{"compound": "4H-SiC", "space_group": "P63mc", "system": "Ba on Si's site, 4H polytype, quasi-cubic (k) Si site, charge -2", "method": "DFT-r2SCAN", "Ba off-site displacement Δr [Å]": 0.19}